First-principles data

crystal	case	functional	remark	mean Bader charge of the cations in cation layer 7 from the higher-vacuum-level face [e]	mean Bader charge of the cations in cation layer 8 from the higher-vacuum-level face [e]
free-standing Hf$_{0.5}$Zr$_{0.5}$O$_{2}$ slab (parent phase: monoclinic P21/c, orientation: (110), cation layers: 8)	Hf/Zr/Hf/Zr plane sequence, 1 O replaced per side per 38 Å² cell, with 2 Cl for every O removed	r2SCAN+rVV10	not checked against measurements	2.65	2.59